CdBr<sub>2</sub> (cadmium(II) bromide), Au-for-Cd substitution in a sheet, substitution level 1/12; r2SCAN; net spin magnetic moment per cell 1 μB; largest local spin magnetic moment μ<sub>spin</sub> 0.404 μB
monoclinic ordered KCl<sub>0.6</sub>Br<sub>0.4</sub> (No. 12), S-for-Cl substitution (site 2 of 2), doped with 16.7% sulfur; LDA; net spin magnetic moment per cell 1 μB; largest local spin magnetic moment μ<sub>spin</sub> 0.434 μB
β-LaSc<sub>3</sub>B<sub>4</sub>O<sub>12</sub> (No. 155), Ge-for-B substitution (site 1 of 2), doped with 25% germanium; PBE; net spin magnetic moment per cell 1 μB; largest local spin magnetic moment μ<sub>spin</sub> 0.528 μB
ordered W<sub>0.5</sub>Mo<sub>0.5</sub>S<sub>2</sub>, vanadium-for-Mo substitution in a sheet, +2% in-plane biaxial strain, 16.7% V doping; vdW-DF2 (remark: doubtful: the k-mesh, or the interpolation on it, may be too coarse); net spin magnetic moment per cell 0.938 μB; largest local spin magnetic moment μ<sub>spin</sub> 0.412 μB
TiSnSe4 (P3m1), Cl substituting for Se (site 3 of 4), 1 in 16; HSE06 (remark: doubtful); net spin magnetic moment per cell 0.499 μB; largest local spin magnetic moment μ<sub>spin</sub> 0.176 μB
tetragonal ordered Hf<sub>0.25</sub>Zr<sub>0.75</sub>O<sub>2</sub> (No. 121), F-for-O substitution (next to 1 Hf and 1 Zr), substitution level 1/16; PBE (remark: doubtful: the moment doesn't fit the electron count, so bands are partly filled on this k-mesh); net spin magnetic moment per cell 0.556 μB; largest local spin magnetic moment μ<sub>spin</sub> 0.086 μB
monoclinic InAl<sub>4</sub>P<sub>3</sub>As<sub>2</sub> (No. 8), neutral Al-on-As antisite defect (site 1 of 2), cell size N<sub>atoms</sub> = 30; r2SCAN (remark: doubtful: the moment doesn't fit the electron count, so bands are partly filled on this k-mesh); net spin magnetic moment per cell 1.554 μB; largest local spin magnetic moment μ<sub>spin</sub> 0.140 μB
Li2TaNbO6 (R-3), Ti substituting for Nb, 1 in 4; PBEsol (remark: doubtful: the moment doesn't fit the electron count, so bands are partly filled on this k-mesh); net spin magnetic moment per cell 0.532 μB; largest local spin magnetic moment μ<sub>spin</sub> 0.033 μB
cubic Ba<sub>2</sub>ZrTiO<sub>6</sub> (No. 225), neutral Ba monovacancy, cell size N<sub>atoms</sub> = 40; r2SCAN+rVV10 (remark: doubtful: the moment doesn't fit the electron count, so bands are partly filled on this k-mesh); net spin magnetic moment per cell 0.700 μB; largest local spin magnetic moment μ<sub>spin</sub> 0.036 μB
monoclinic YSc<sub>2</sub>N<sub>3</sub> (No. 12), C-for-N substitution (site 2 of 2), substitution level 1/15; r2SCAN (remark: doubtful: the moment doesn't fit the electron count, so bands are partly filled on this k-mesh); net spin magnetic moment per cell 0.778 μB; largest local spin magnetic moment μ<sub>spin</sub> 0.224 μB
monoclinic NaAgN<sub>2</sub>O<sub>4</sub> (No. 8), C-for-N substitution (site 2 of 2), doped with 25% carbon; rSCAN; net spin magnetic moment per cell 1 μB; largest local spin magnetic moment μ<sub>spin</sub> 0.158 μB
ZrNCl (R-3m), neutral Cl interstitial, 24-atom cell; LDA (remark: doubtful); net spin magnetic moment per cell 0.500 μB; largest local spin magnetic moment μ<sub>spin</sub> 0.226 μB
tetragonal LuSi<sub>2</sub>NbO<sub>8</sub> (No. 119), Ga-for-Si substitution (site 2 of 2), substitution level 1/6; r2SCAN (remark: doubtful); net spin magnetic moment per cell 0.411 μB; largest local spin magnetic moment μ<sub>spin</sub> 0.040 μB
NbSeSBr2 (C2/m, #12), Sb_{S} defect, 1 out of 6; PBE+D3(BJ); net spin magnetic moment per cell 0.999 μB; largest local spin magnetic moment μ<sub>spin</sub> 0.315 μB
rhombohedral Al<sub>3</sub>BAs<sub>4</sub> (No. 160), neutral Al monovacancy (site 3 of 3), cell size N<sub>atoms</sub> = 32; PBEsol (remark: doubtful); net spin magnetic moment per cell 0.174 μB; largest local spin magnetic moment μ<sub>spin</sub> 0.020 μB
rhombohedral ordered Ga<sub>0.8</sub>Al<sub>0.2</sub>As (No. 160), neutral Ga monovacancy (site 1 of 4), cell size N<sub>atoms</sub> = 30; PBE (remark: doubtful); net spin magnetic moment per cell 0.399 μB; largest local spin magnetic moment μ<sub>spin</sub> 0.076 μB